First-principles data

compound  space group  case  functional  remark  result
C₂HfN₂TaTi₂  Cm, monoclinic  1 + 1 superlattice  r²SCAN  -  density of states within about 0.4 eV of the Fermi energy 0.344 states/eV per atom
Pd₃S  Cmcm, orthorhombic  -  HSE06  -  density of states within about 0.4 eV of the Fermi energy 0.297 states/eV per atom
Ta3Ga  Cmcm  -  optB86b-vdW  -  density of states within about 0.4 eV of the Fermi energy 0.580 states/eV per atom
CNNbZr  Pmma, orthorhombic  -  r2SCAN-L  -  density of states within about 0.4 eV of the Fermi energy 0.310 states/eV per atom
HfNiPdZn  F-43m, cubic  -  HSE06  -  density of states within about 0.4 eV of the Fermi energy 0.466 states/eV per atom
NbPt₂  Immm, orthorhombic  -  rMS-RPBEl  -  density of states within about 0.4 eV of the Fermi energy 0.544 states/eV per atom
MoPt  Pmma  -  r²SCAN  -  density of states within about 0.4 eV of the Fermi energy 0.626 states/eV per atom
Al₂Co₂FeHfIr₂  P-4m2, tetragonal  -  HSEsol  -  density of states within about 0.4 eV of the Fermi energy 0.145 states/eV per atom; spin polarisation in the vicinity of the Fermi level 99.30 %; largest local magnetic moment (spin contribution) 3.415 Bohr magnetons
Na2TiAlTe4  P-3m1  2 + 2 superlattice  LDA  -  density of states within about 0.4 eV of the Fermi energy 0.434 states/eV per atom; spin polarisation in the vicinity of the Fermi level 42.17 %; largest local magnetic moment (spin contribution) 0.694 Bohr magnetons
LaPPd₂Sb  P4/nmm, tetragonal  -  OFR2  -  density of states within about 0.4 eV of the Fermi energy 0.393 states/eV per atom
Sr2Zn2In4SnPb  P4mm  1 + 1 superlattice  LDA  doubtful: the k-mesh, or the interpolation on it, may be too coarse  density of states within about 0.4 eV of the Fermi energy 0.342 states/eV per atom
ZrSeTe  P-3m1  -  BEEF-vdW  -  density of states within about 0.4 eV of the Fermi energy 0.273 states/eV per atom
AlSb  P6₃/mmc, hexagonal  -  LDA  -  density of states within about 0.4 eV of the Fermi energy 0.383 states/eV per atom
InScSe₂  R3m, rhombohedral  -  r²SCAN  -  density of states within about 0.4 eV of the Fermi energy 0.113 states/eV per atom
MoS₂  R-3m, rhombohedral  -  rev-vdW-DF2  -  density of states within about 0.4 eV of the Fermi energy 0.445 states/eV per atom
As₂HfMn₂  I4/mmm, tetragonal  -  revTPSS  -  density of states within about 0.4 eV of the Fermi energy 0.821 states/eV per atom
Al₂BiP  R-3m, rhombohedral  -  r2SCAN+D4  -  density of states within about 0.4 eV of the Fermi energy 0.364 states/eV per atom
AuPd  Pm-3m, cubic  1 + 1 superlattice  r²SCAN  doubtful: the average over energy may be far from the value at the Fermi level itself, and can even change the other way  density of states within about 0.4 eV of the Fermi energy 0.790 states/eV per atom
CuZr  Cmmm, orthorhombic  -  BEEF-vdW  doubtful: it relaxed to a cell whose proportions differ from the given one's by over 8%  density of states within about 0.4 eV of the Fermi energy 1.150 states/eV per atom
FeLaSn₂Ta  Cmme, orthorhombic  1 + 1 superlattice  r²SCAN  -  density of states within about 0.4 eV of the Fermi energy 0.550 states/eV per atom; spin polarisation in the vicinity of the Fermi level 2.38 %; largest local magnetic moment (spin contribution) 2.958 Bohr magnetons
BaCaMgSr  Pm, monoclinic  2 + 2 superlattice  OFR2  -  density of states within about 0.4 eV of the Fermi energy 1.162 states/eV per atom
ordered InAs₀.₅P₀.₅  P4/mmm, tetragonal  1 + 1 superlattice  WC  -  density of states within about 0.4 eV of the Fermi energy 0.523 states/eV per atom
HfMn₂Ta  P4/mmm, tetragonal  -  r²SCAN  -  density of states within about 0.4 eV of the Fermi energy 0.739 states/eV per atom; spin polarisation in the vicinity of the Fermi level -50.09 %; largest local magnetic moment (spin contribution) 0.515 Bohr magnetons
AsPPdY  P4/nmm, tetragonal  -  r²SCAN  -  density of states within about 0.4 eV of the Fermi energy 0.643 states/eV per atom; highest phonon frequency at q = 0 for the cell used in the calculation 257.4 cm-1
FeGaIrTi  F-43m, cubic  -  WC  -  density of states within about 0.4 eV of the Fermi energy 0.346 states/eV per atom
Sc4SnGeS2  P2/c  2 + 2 superlattice  r²SCAN  -  density of states within about 0.4 eV of the Fermi energy 0.518 states/eV per atom
AgLaPd2Al2  P-3m1  -  HSE06  -  density of states within about 0.4 eV of the Fermi energy 0.473 states/eV per atom
AlIrTa₃Zr₃  R32, rhombohedral  2 + 2 superlattice  BEEF-vdW  -  density of states within about 0.4 eV of the Fermi energy 0.850 states/eV per atom
HfSnTe₄  P3m1, trigonal  2 + 2 superlattice  PBEsol  -  density of states within about 0.4 eV of the Fermi energy 0.426 states/eV per atom
MoWCoNi  P4/mmm  2 + 2 superlattice  r²SCAN  -  density of states within about 0.4 eV of the Fermi energy 0.666 states/eV per atom; spin polarisation in the vicinity of the Fermi level 24.41 %; largest local magnetic moment (spin contribution) 1.368 Bohr magnetons
C15 Co₂Nb  -  -  WC  -  density of states within about 0.4 eV of the Fermi energy 1.536 states/eV per atom
CHfMgNb  P2/m, monoclinic  1 + 1 superlattice  PBEsol  -  density of states within about 0.4 eV of the Fermi energy 0.581 states/eV per atom